Calculated properties

Crystal, Space group, Case, Functional, Energy barrier for 3D migration [eV]
Ba6NiCu, P-31c, "Ba migration by the vacancy mechanism, path: the easiest that leads in all three directions", r2SCAN on a learned potential's paths, 0.42
wurtzite BeO, P63mc, "Be interstitial migration, ion charge: 2, path: the easiest that leads in all three directions", r2SCAN on a learned potential's paths, 0.35
BaHfSi3O9, P-6c2, "Ba diffusion via vacancies, ion charge: 2, path: the easiest that leads in all three directions", r2SCAN on a learned potential's paths, 2.97
monoclinic AlNbO4, C2/m, "O migration by the vacancy mechanism, charge: -2, path: the easiest that leads in all three directions", r2SCAN on a learned potential's paths, 1.77
Ba4HfTi3O12, I4mm, "O diffusion via vacancies, ion charge: -2, path: the easiest that leads in all three directions", r2SCAN on a learned potential's paths, 0.64
rhombohedral BaBiO3, -, "Ba diffusion via vacancies, ion charge: 2, path: the easiest that leads in all three directions", r2SCAN on a learned potential's paths, 2.37
Zr5CSb3, P63/mcm, "Zr diffusion via vacancies, path: the easiest that leads in all three directions", r2SCAN on a learned potential's paths, 4.91
cubic AlSb, -, "Sb interstitial migration, path: the easiest that leads in all three directions", r2SCAN+rVV10 on a learned potential's paths, 0.71
Hf4TiC5, I4/m, "C migration by the vacancy mechanism, path: the easiest that leads in all three directions", r2SCAN on a learned potential's paths, 4.07
InS, Pnnm, "S interstitial migration, path: the easiest that leads in all three directions", r2SCAN on a learned potential's paths, 1.56